First-principles data

trigonal ordered In0.5Ga0.25Al0.25N(11-20) surface [P3m1, no. 156], 6.7 Å thick layer by DFT (LDA) => electron affinity 4.87 eV
LuN, (001) film, ca. 10 Å thick, outermost lutetium exchanged for scandium by PW91 => electron affinity 3.64 eV